First-principles data

r2SCAN meta-GGA gives Ta6Cu4Ga3 in Pnma a spin polarisation of the current, negative for the minority spin of 0.0 %, a lowest plasma frequency of any direction of 1.39 eV, a highest plasma frequency of any direction of 1.84 eV, a resistivity times mean free path of 36.3 10⁻¹⁶ Ω m², a resistivity times mean free path, along the best axis of 27.6 10⁻¹⁶ Ω m² and a resistivity times mean free path, along the worst axis of 47.4 10⁻¹⁶ Ω m².

r2SCAN meta-GGA predicts that half-Heusler RuTiSb has a spin polarisation of the current, negative for the minority spin of -75 %, a lowest plasma frequency of any direction of 3.46 eV, a highest plasma frequency of any direction of 3.46 eV, a resistivity times mean free path of 13.4 10⁻¹⁶ Ω m², a resistivity times mean free path, along the best axis of 13.4 10⁻¹⁶ Ω m² and a resistivity times mean free path, along the worst axis of 13.4 10⁻¹⁶ Ω m².

r2SCAN meta-GGA predicts that BePd₂Ca₂ in Immm has a spin polarisation of the current, negative for the minority spin of 0.0 %, a lowest plasma frequency of any direction of 4.13 eV, a highest plasma frequency of any direction of 6.31 eV, a resistivity times mean free path of 13.4 10⁻¹⁶ Ω m², a resistivity times mean free path, along the best axis of 9.5 10⁻¹⁶ Ω m² and a resistivity times mean free path, along the worst axis of 17.9 10⁻¹⁶ Ω m².

r2SCAN meta-GGA gives Ir₄Fe in I4/mmm a spin polarisation of the current, negative for the minority spin of 0.0 %, a lowest plasma frequency of any direction of 3.67 eV, a highest plasma frequency of any direction of 6.22 eV, a resistivity times mean free path of 8.3 10⁻¹⁶ Ω m², a resistivity times mean free path, along the best axis of 6.7 10⁻¹⁶ Ω m² and a resistivity times mean free path, along the worst axis of 15.3 10⁻¹⁶ Ω m².

r2SCAN meta-GGA predicts that RuMn₃N in Pm3̄m has a spin polarisation of the current, negative for the minority spin of 0.0 %, a lowest plasma frequency of any direction of 2.85 eV, a highest plasma frequency of any direction of 2.85 eV, a resistivity times mean free path of 18.8 10⁻¹⁶ Ω m², a resistivity times mean free path, along the best axis of 18.8 10⁻¹⁶ Ω m² and a resistivity times mean free path, along the worst axis of 18.8 10⁻¹⁶ Ω m².

r2SCAN+rVV10 predicts that Pb₂InRh₃ in P6₃/mmc has a spin polarisation of the current, negative for the minority spin of 0.0 %, a root-mean-square Fermi velocity of 5.05 10⁵ m/s, a lowest plasma frequency of any direction of 1.99 eV, a resistivity times mean free path of 18.1 10⁻¹⁶ Ω m², a resistivity times mean free path, along the best axis of 7.6 10⁻¹⁶ Ω m² and a resistivity times mean free path, along the worst axis of 57.7 10⁻¹⁶ Ω m².

r2SCAN meta-GGA gives Ga₂Mg in P6₃/mmc a spin polarisation of the current, negative for the minority spin of 0.0 %, a lowest plasma frequency of any direction of 4.29 eV, a highest plasma frequency of any direction of 5.33 eV, a resistivity times mean free path of 17.7 10⁻¹⁶ Ω m², a resistivity times mean free path, along the best axis of 15.7 10⁻¹⁶ Ω m² and a resistivity times mean free path, along the worst axis of 23.9 10⁻¹⁶ Ω m².

r2SCAN meta-GGA gives La₄As₃Te in Cmmm a spin polarisation of the current, negative for the minority spin of 0.0 %.